Calculated properties

[TASK] an O vacancy near the interface of orthorhombic HfO2(100) on amorphous SiO2, 3.3 Å into the amorphous SiO2 from interface 2, at a site bonded to 2 Si (remark: one site in one model; a metastable level in HSE06; the same calculation in HSE06 missed its lab check): E_t − E_V (+2/+1, o-HfO2) = 1.44 eV, E_t − E_V (+1/0, o-HfO2) = 0.36 eV